Relaxed structures from a DFT study of Si2Cl6 adsorbed on Ni/Si-terminated NiSi(111) precovered with 6.9 CO per nm²

They can include metastable forms and reference structures, such as a clean host or a free molecule. Learned potentials proposed many of the starting structures, and made any amorphous part.

A slab (C8Cl6Ni42O8Si50), relaxed in rev-vdW-DF2 with the first 51 atoms held:
114
Lattice="12.2077 0 0 -3.6401 9.4845 0 0 0 27.5" pbc="T T F"
Si 10.925 0.632 6
Si 5.643 3.794 6
Si 0.36 6.955 6
Ni 10.224 2.833 6.214
Ni 4.942 5.995 6.214
Ni -0.341 9.156 6.214
Si 5.426 0.475 6.349
Si 0.144 3.637 6.349
Si 7.069 6.798 6.349
Si 1.746 1.488 6.425
Si 8.671 4.65 6.425
Si 3.389 7.811 6.425
Ni 3.874 2.291 6.56
Ni -1.409 5.453 6.56
Ni 5.516 8.614 6.56
Si 8.455 1.331 6.774
Si 3.172 4.492 6.774
Si -2.11 7.654 6.774
Ni 6.365 2.25 7.511
Ni 1.083 5.412 7.511
Ni 8.008 8.573 7.511
Ni -0.119 1.743 7.78
Ni 6.806 4.905 7.78
Ni 1.523 8.066 7.78
Si 9.998 2.662 8.517
Si 4.716 5.824 8.517
Si -0.567 8.985 8.517
Ni 2.372 1.702 8.731
Ni 9.297 4.863 8.731
Ni 4.015 8.025 8.731
Si 6.102 0.357 8.942
Si 4.499 2.505 8.866
Si 0.82 3.518 8.942
Si -0.783 5.667 8.866
Si 7.745 6.68 8.942
Si 6.142 8.828 8.866
Ni 8.229 1.16 9.077
Ni 2.947 4.321 9.077
Ni -2.336 7.483 9.077
Si 0.603 0.2 9.291
Si 7.528 3.361 9.291
Si 2.246 6.522 9.291
Ni 10.721 1.119 10.028
Ni 5.438 4.28 10.028
Ni 0.156 7.441 10.028
Ni 4.236 0.612 10.296
Ni -1.046 3.773 10.296
Ni 5.879 6.934 10.296
Si 2.147 1.531 11.033
Si 9.072 4.692 11.033
Si 3.789 7.854 11.033
Si -0.09 5.576 11.331
Ni 8.338 6.899 11.336
Ni 6.682 0.581 11.354
Si 8.868 1.393 11.397
Si 5.185 2.404 11.398
Ni 1.388 3.751 11.366
Si 3.578 4.53 11.409
Si -1.696 7.715 11.401
Si 6.854 8.726 11.393
Ni 2.053 6.33 11.518
Ni 0.39 0.002 11.578
Ni 7.307 3.163 11.561
Si -0.338 2.228 11.885
Si 6.559 5.377 11.866
Si 1.294 8.509 11.872
Ni -1.948 5.747 12.646
Ni 3.33 2.594 12.692
Ni 9.773 3.134 12.734
Ni 4.465 6.271 12.712
Ni 5.003 8.898 12.653
Ni -0.803 9.429 12.737
Ni 0.543 5.643 13.502
Si 6.525 0.162 13.684
Si 0.947 0.64 13.716
Ni 5.922 2.421 13.708
Si 7.84 3.778 13.69
Si 8.207 6.577 13.7
Si 2.511 6.624 13.802
Ni 7.561 8.839 13.767
Si 9.555 1.144 13.918
Si 1.267 3.517 13.852
Si -0.962 7.419 13.94
Si 4.315 4.292 13.98
Si 3.991 1.168 14.318
Si -1.209 4.418 14.331
Si 5.575 7.548 14.325
Ni -0.635 2.169 14.384
Ni 6.324 5.393 14.38
Ni 1.065 8.386 14.355
C 8.145 0.073 14.601
C -2.396 6.409 14.633
C 2.918 3.219 14.671
C 6.488 2.347 15.391
O 3.245 2.133 15.529
O 10.142 5.338 15.505
O 4.828 8.516 15.52
C 7.936 8.642 15.493
C 1.154 8.376 16.146
C 11.356 2.189 16.161
C 6.347 5.391 16.165
O 6.761 2.254 16.511
O 8.118 8.512 16.625
Cl 1.478 4.848 17.199
O 11.171 2.208 17.294
O 6.395 5.429 17.312
O 1.264 8.382 17.288
Cl 1.827 0.816 18.402
Cl 4.66 2.542 18.828
Si 1.622 4.37 19.198
Si 2.729 2.319 19.461
Cl -0.255 4.285 20.003
Cl 2.72 5.823 20.132
Cl 2.708 1.842 21.453

A slab (C8Cl6Ni42O8Si50), relaxed in rev-vdW-DF2 with the first 51 atoms held:
114
Lattice="12.2077 0 0 -3.6401 9.4845 0 0 0 27.5" pbc="T T F"
Si 10.925 0.632 6
Si 5.643 3.794 6
Si 0.36 6.955 6
Ni 10.224 2.833 6.214
Ni 4.942 5.995 6.214
Ni -0.341 9.156 6.214
Si 5.426 0.475 6.349
Si 0.144 3.637 6.349
Si 7.069 6.798 6.349
Si 1.746 1.488 6.425
Si 8.671 4.65 6.425
Si 3.389 7.811 6.425
Ni 3.874 2.291 6.56
Ni -1.409 5.453 6.56
Ni 5.516 8.614 6.56
Si 8.455 1.331 6.774
Si 3.172 4.492 6.774
Si -2.11 7.654 6.774
Ni 6.365 2.25 7.511
Ni 1.083 5.412 7.511
Ni 8.008 8.573 7.511
Ni -0.119 1.743 7.78
Ni 6.806 4.905 7.78
Ni 1.523 8.066 7.78
Si 9.998 2.662 8.517
Si 4.716 5.824 8.517
Si -0.567 8.985 8.517
Ni 2.372 1.702 8.731
Ni 9.297 4.863 8.731
Ni 4.015 8.025 8.731
Si 6.102 0.357 8.942
Si 4.499 2.505 8.866
Si 0.82 3.518 8.942
Si -0.783 5.667 8.866
Si 7.745 6.68 8.942
Si 6.142 8.828 8.866
Ni 8.229 1.16 9.077
Ni 2.947 4.321 9.077
Ni -2.336 7.483 9.077
Si 0.603 0.2 9.291
Si 7.528 3.361 9.291
Si 2.246 6.522 9.291
Ni 10.721 1.119 10.028
Ni 5.438 4.28 10.028
Ni 0.156 7.441 10.028
Ni 4.236 0.612 10.296
Ni -1.046 3.773 10.296
Ni 5.879 6.934 10.296
Si 2.147 1.531 11.033
Si 9.072 4.692 11.033
Si 3.789 7.854 11.033
Ni 8.35 6.882 11.246
Ni 6.698 0.593 11.33
Ni 1.39 3.752 11.337
Si 6.857 8.72 11.339
Si 8.855 1.39 11.368
Si 5.229 2.424 11.444
Si 3.579 4.558 11.402
Si -0.122 5.563 11.415
Si -1.702 7.685 11.415
Ni 2.023 6.326 11.536
Ni -3.215 9.477 11.539
Ni 7.349 3.207 11.642
Si -0.279 2.207 11.862
Si 6.547 5.405 11.885
Si 1.322 8.527 11.868
Ni 3.324 2.622 12.649
Ni 9.82 3.095 12.608
Ni 4.985 8.9 12.617
Ni -0.768 9.46 12.596
Ni -2.029 5.742 12.794
Ni 4.423 6.296 12.756
Ni 7.492 8.812 13.519
Ni 0.44 5.663 13.636
Si 8.188 6.637 13.584
Si 6.554 0.246 13.688
Si 0.954 0.318 13.842
Ni 5.996 2.556 13.809
Si 1.209 3.502 13.825
Si 2.452 6.655 13.818
Si 9.604 1.102 13.867
Si 8.101 3.921 13.89
Si -1.011 7.471 13.936
Si 4.263 4.295 13.983
Si 3.992 1.203 14.226
Ni -0.556 1.992 14.254
Ni 6.28 5.333 14.313
Si 5.709 7.581 14.295
Ni 1.065 8.467 14.296
Si -1.272 4.274 14.37
C 8.176 0.091 14.583
C 2.864 3.196 14.627
C -2.161 8.416 15.232
O 3.2 2.086 15.462
C 6.341 2.354 15.543
O 4.893 8.532 15.477
C 9.351 4.127 15.556
C -0.513 1.846 16.045
C 6.364 5.438 16.102
C 1.017 8.611 16.085
O -2.34 8.363 16.413
O 6.485 2.191 16.675
O 9.101 4.083 16.716
O -0.441 1.72 17.181
O 6.456 5.51 17.242
O 0.989 8.792 17.218
Cl 0.012 5.408 17.267
Cl 3.621 6.972 18.02
Cl 3.556 3.635 18.15
Si 2.999 5.353 19.115
Si 0.664 5.382 19.229
Cl -0.034 3.701 20.155
Cl -0.013 7.055 20.183
Cl 3.827 5.419 20.983

A slab (C8Cl6Ni42O8Si50), relaxed in rev-vdW-DF2 with the first 51 atoms held:
114
Lattice="12.2077 0 0 -3.6401 9.4845 0 0 0 27.5" pbc="T T F"
Si 10.925 0.632 6
Si 5.643 3.794 6
Si 0.36 6.955 6
Ni 10.224 2.833 6.214
Ni 4.942 5.995 6.214
Ni -0.341 9.156 6.214
Si 5.426 0.475 6.349
Si 0.144 3.637 6.349
Si 7.069 6.798 6.349
Si 1.746 1.488 6.425
Si 8.671 4.65 6.425
Si 3.389 7.811 6.425
Ni 3.874 2.291 6.56
Ni -1.409 5.453 6.56
Ni 5.516 8.614 6.56
Si 8.455 1.331 6.774
Si 3.172 4.492 6.774
Si -2.11 7.654 6.774
Ni 6.365 2.25 7.511
Ni 1.083 5.412 7.511
Ni 8.008 8.573 7.511
Ni -0.119 1.743 7.78
Ni 6.806 4.905 7.78
Ni 1.523 8.066 7.78
Si 9.998 2.662 8.517
Si 4.716 5.824 8.517
Si -0.567 8.985 8.517
Ni 2.372 1.702 8.731
Ni 9.297 4.863 8.731
Ni 4.015 8.025 8.731
Si 6.102 0.357 8.942
Si 4.499 2.505 8.866
Si 0.82 3.518 8.942
Si -0.783 5.667 8.866
Si 7.745 6.68 8.942
Si 6.142 8.828 8.866
Ni 8.229 1.16 9.077
Ni 2.947 4.321 9.077
Ni -2.336 7.483 9.077
Si 0.603 0.2 9.291
Si 7.528 3.361 9.291
Si 2.246 6.522 9.291
Ni 10.721 1.119 10.028
Ni 5.438 4.28 10.028
Ni 0.156 7.441 10.028
Ni 4.236 0.612 10.296
Ni -1.046 3.773 10.296
Ni 5.879 6.934 10.296
Si 2.147 1.531 11.033
Si 9.072 4.692 11.033
Si 3.789 7.854 11.033
Ni 8.349 6.882 11.246
Ni 6.698 0.593 11.33
Ni 1.39 3.752 11.336
Si 6.856 8.72 11.339
Si 8.855 1.39 11.368
Si 5.229 2.424 11.444
Si 3.579 4.559 11.402
Si -0.122 5.563 11.415
Si -1.703 7.685 11.414
Ni 2.022 6.326 11.536
Ni -3.215 9.477 11.539
Ni 7.349 3.207 11.642
Si -0.279 2.207 11.862
Si 6.546 5.405 11.885
Si 1.321 8.527 11.868
Ni 3.324 2.623 12.648
Ni 9.82 3.095 12.608
Ni 4.985 8.901 12.617
Ni -0.768 9.46 12.595
Ni -2.03 5.742 12.794
Ni 4.422 6.296 12.756
Ni 7.492 8.812 13.519
Ni 0.44 5.664 13.637
Si 8.187 6.637 13.584
Si 6.554 0.246 13.688
Si 0.953 0.319 13.842
Ni 5.995 2.556 13.808
Si 1.208 3.503 13.824
Si 2.451 6.656 13.819
Si 9.604 1.103 13.868
Si 8.099 3.92 13.889
Si -1.012 7.472 13.937
Si 4.262 4.295 13.983
Si 3.991 1.203 14.224
Ni -0.556 1.993 14.255
Ni 6.279 5.333 14.313
Si 5.709 7.582 14.295
Ni 1.065 8.469 14.296
Si -1.274 4.275 14.371
C 8.176 0.091 14.584
C 2.863 3.196 14.626
C -2.162 8.418 15.232
O 3.199 2.086 15.46
C 6.335 2.353 15.544
O 4.894 8.533 15.477
C 9.347 4.123 15.555
C -0.507 1.853 16.046
C 6.359 5.433 16.103
C 1.011 8.621 16.085
O -2.342 8.366 16.413
O 6.474 2.19 16.676
O 9.096 4.074 16.715
O -0.43 1.734 17.183
O 6.447 5.5 17.244
O 0.976 8.811 17.215
Cl -0.043 5.445 17.279
Cl 3.595 6.959 17.966
Cl 3.502 3.626 18.149
Si 2.968 5.363 19.092
Si 0.635 5.42 19.231
Cl -0.072 3.752 20.173
Cl -0.008 7.105 20.188
Cl 3.815 5.452 20.95

A slab (C8Cl6Ni42O8Si50), relaxed in rev-vdW-DF2 with the first 51 atoms held:
114
Lattice="12.2077 0 0 -3.6401 9.4845 0 0 0 27.5" pbc="T T F"
Si 10.925 0.632 6
Si 5.643 3.794 6
Si 0.36 6.955 6
Ni 10.224 2.833 6.214
Ni 4.942 5.995 6.214
Ni -0.341 9.156 6.214
Si 5.426 0.475 6.349
Si 0.144 3.637 6.349
Si 7.069 6.798 6.349
Si 1.746 1.488 6.425
Si 8.671 4.65 6.425
Si 3.389 7.811 6.425
Ni 3.874 2.291 6.56
Ni -1.409 5.453 6.56
Ni 5.516 8.614 6.56
Si 8.455 1.331 6.774
Si 3.172 4.492 6.774
Si -2.11 7.654 6.774
Ni 6.365 2.25 7.511
Ni 1.083 5.412 7.511
Ni 8.008 8.573 7.511
Ni -0.119 1.743 7.78
Ni 6.806 4.905 7.78
Ni 1.523 8.066 7.78
Si 9.998 2.662 8.517
Si 4.716 5.824 8.517
Si -0.567 8.985 8.517
Ni 2.372 1.702 8.731
Ni 9.297 4.863 8.731
Ni 4.015 8.025 8.731
Si 6.102 0.357 8.942
Si 4.499 2.505 8.866
Si 0.82 3.518 8.942
Si -0.783 5.667 8.866
Si 7.745 6.68 8.942
Si 6.142 8.828 8.866
Ni 8.229 1.16 9.077
Ni 2.947 4.321 9.077
Ni -2.336 7.483 9.077
Si 0.603 0.2 9.291
Si 7.528 3.361 9.291
Si 2.246 6.522 9.291
Ni 10.721 1.119 10.028
Ni 5.438 4.28 10.028
Ni 0.156 7.441 10.028
Ni 4.236 0.612 10.296
Ni -1.046 3.773 10.296
Ni 5.879 6.934 10.296
Si 2.147 1.531 11.033
Si 9.072 4.692 11.033
Si 3.789 7.854 11.033
Ni 8.351 6.883 11.246
Ni 6.699 0.594 11.331
Ni 1.387 3.752 11.341
Si 6.858 8.72 11.338
Si 8.856 1.392 11.368
Si 5.231 2.425 11.447
Si 3.578 4.556 11.402
Si -0.123 5.562 11.414
Si -1.701 7.686 11.416
Ni 2.021 6.323 11.531
Ni -3.213 9.478 11.541
Ni 7.352 3.208 11.643
Si -0.281 2.207 11.863
Si 6.548 5.406 11.884
Si 1.323 8.527 11.865
Ni 3.322 2.62 12.648
Ni 9.823 3.096 12.612
Ni 4.985 8.901 12.615
Ni -0.766 9.46 12.598
Ni -2.027 5.739 12.796
Ni 4.425 6.296 12.755
Ni 7.493 8.814 13.518
Ni 0.445 5.66 13.635
Si 8.19 6.64 13.583
Si 6.556 0.247 13.691
Si 0.956 0.322 13.847
Ni 6.006 2.56 13.809
Si 1.212 3.497 13.835
Si 2.451 6.661 13.805
Si 9.6 1.101 13.865
Si 8.115 3.936 13.896
Si -1.009 7.469 13.936
Si 4.269 4.293 13.974
Si 4.003 1.205 14.224
Ni -0.561 1.989 14.258
Ni 6.282 5.334 14.312
Si 5.712 7.581 14.291
Ni 1.067 8.467 14.293
Si -1.256 4.276 14.378
C 8.176 0.086 14.587
C 2.873 3.198 14.629
C -2.156 8.418 15.232
O 3.221 2.09 15.463
C 6.34 2.37 15.548
O 4.894 8.523 15.477
C 9.361 4.169 15.558
C -0.598 1.814 16.046
C 6.342 5.454 16.103
C 1.023 8.584 16.084
O -2.329 8.365 16.414
O 6.471 2.218 16.683
O 9.104 4.179 16.718
O -0.608 1.661 17.182
O 6.397 5.548 17.244
Cl 3.136 6.107 17.208
O 0.997 8.732 17.221
Cl -0.079 5.28 17.658
Cl 2.342 3.076 18.379
Si 1.826 5.049 18.397
Si 1.949 5.89 20.575
Cl 1.423 7.864 20.587
Cl 3.873 5.675 21.234
Cl 0.675 4.822 21.766
